HSEsol predicts that a sheet of AuBr (+6% uniaxial strain in its plane, at right angles to a shortest lattice vector) has a calculated band gap of 3.05 eV.